LiAg2NbSe4 [P-42m, tetragonal]; DFT (PBEsol); εs 5.6